wurtzite AlN [P63mc], Ge on Al's site next to Si on Al's site, charge -1, spin 1/2, about Cs symmetry, nucleus: Al with 4 N at 1.83 to 1.95 Å, 3.24 Å from the atom with the most spin, mean of 2 alike | DD-PBE0 on HSE06 geometries (remark: this charge is never the stable one; the isotropic part lacks core polarization) | isotropic ²⁷Al HFCC: 8.89 MHz | axial part b of the aluminum-27 hyperfine interaction (A∥ = A_iso + 2b): 0.69 MHz